First-principles data

InVO4 (space group Cmmm) | LAK (remark: doubtful: it includes the strain energy of another functional's geometry) | E_f -2.24 eV per atom
WTiO4 (space group Pmn2_1, #31), [010]–[001] shear strain: +1.2% | PET-MAD-S 1.6 (machine-learned potential) | total energy per atom referenced to zero strain 1.213 meV atom⁻¹ | shear component of the stress tensor 3.022 GPa
Ga2NAs (space group P3m1, #156) | GGA-PBEsol | atomic volume 16.6 Å3/atom
In3SbSe3Te3 (space group Pm, #6), at the lattice parameters of Bi3SbSe3Te3 | PBE+rVV10L | calculated bandgap 0.00 eV